1. Ge9Te (Cmc21, no. 36): rev-vdW-DF2 magnetization M 0.00 μB per atom
2. (0001)-oriented Ca3SbBO3 surface (P63/mmc, no. 194): r2SCAN (remark: may be polar) surface formation energy 1.15 J m⁻²
3. CuNb3O8 (P1): PBEsol heat of formation -2.40 eV atom⁻¹
4. La2AlO4 (I4/mmm): r2SCAN magnetization M 0.00 μB per atom
5. BaCd2P2 (P-3m1, no. 164): r2SCAN r2SCAN energy gap over the average conduction-band effective mass 5.8 eV/mₑ
6. Cu3HfO4 (C2/m): r2SCAN+U shear modulus 31 GPa, E 83 GPa
7. RuN2O2F4 (C2/m): HSE06 theoretical direct gap E_g^dir 0.26 eV
8. ScMg8N2 (P-3m1, no. 164): r2SCAN density 2.19 g/cm^3, formation energy ΔE_cp relative to the most competing phases 33 meV/atom, energy of cohesion 3.05 eV atom⁻¹, DOS at the Fermi level 0.23 per eV per atom
9. Lu3Cu6ScIn2O12 (C2/m), element: Cu: PBEsol+U+V d character of the VBM (PBEsol+U+V) 73 %
10. Si7Se12S2 (I-42d, no. 122): HSE06 magnetization M 0.00 μB per atom
11. Zr3Sn (Pm-3m, no. 221): r2SCAN+rVV10 heat of formation -0.42 eV atom⁻¹
12. In5As3Se3 (Pmm2): strained cells' levels (r2SCAN, without spin-orbit coupling) deformation potential E_def of the valence band 1.4 eV
13. (104)-oriented ordered Mg0.5Zn0.5Sb2 surface (P41, no. 76): r2SCAN (remark: may be polar) surface formation energy 0.45 J m⁻²
14. RbNbO3 (P4mm): DD-RSH-CAM with spin-orbit coupling theoretical DD-RSH-CAM E_g(min. direct) − E_g(fundamental) 1.00 eV
15. (103)-oriented TlAuS2 surface (I-42d, no. 122): r2SCAN+rVV10 (remark: perhaps lowered by a distortion) surface formation energy 0.27 J m⁻²
16. Ge5P12Te5 (Pm, no. 6): r2SCAN+rVV10 theoretical bandgap energy 0.00 eV
17. Hf2IrAl3 (Ama2): r2SCAN, with independent particles imaginary part of the film's refractive index at 193 nm 2.26, index of refraction of the film at 193 nm 2.12, thickness for OD 3 at 193 nm 46 nm
18. In2MoO6 (P321, no. 150): HSE06 theoretical bandgap energy 3.38 eV
19. O1-NiO2 (P-3m1): r2SCAN+U density 4.89 g/cm^3, formation energy ΔE_cp relative to the most competing phases 144 meV/atom
20. CsTlBr3 (Fm-3m, no. 225): HSE06 theoretical direct gap E_g^dir 1.42 eV
21. HfZr3N4 (Pm-3m): r2SCAN r2SCAN logarithmically averaged phonon energy ħω_log 27.9 meV, clean-limit London penetration depth 30 nm, coherence length ξ of the defect-free superconductor calculated with the r2SCAN functional 58 nm, superconducting gap variation over the Fermi surface (r2SCAN) 46 %, r2SCAN-calculated λ × mean-squared phonon energy 1207 meV²
22. HgCd2BeTe4 (Pmm2, no. 25), carriers: holes: PBEsol, with HSE06's band energies μ_h (best axis, full matrix elements) 340 cm²/(V s), hole mobility weighted by the density-of-states effective mass to the power 3/2 39 cm²/(V s), hole momentum relaxation time 46 fs, magnitude of the Seebeck coefficient at a hole concentration of 10¹⁸ cm⁻³ in that model 340 μV K⁻¹, percentage of hole resistivity due to acoustic phonon scattering (rounded to the nearest 5%) 5 %, density of states effective mass m*_d of holes from HSE06 bands 0.33 m₀
23. (105)-oriented Sr7Bi2F10 surface (I4/mmm, no. 139): r2SCAN surface formation energy 0.52 J m⁻²
24. PbCu2O2 (C2/c, no. 15), temperature: 300: Boltzmann equation in PET-MAD, on a structure that the potential relaxed and DFT didn't κ_C/(κ_P + κ_C) at 300 K (phonon BTE, ML potential) 5.09 %, MLIP-BTE ratio of four-phonon to total scattering for heat-conducting modes at T = 300 K 18.4 %, phonon MFP at 50% of cumulative κ_L at 300 K from the Boltzmann transport equation with an MLIP 19.7 nm, lattice contribution to the a-axis thermal conductivity at 300 K (MLFF + BTE) 3.56 W/m·K, phononic thermal conductivity κ_ph parallel to the crystallographic b axis at 300 K from the BTE with a machine learning potential (MLP) 2.71 W/m·K, c-axis lattice thermal conductivity at 300 K from the Boltzmann transport equation with a machine-learned potential 2.71 W/m·K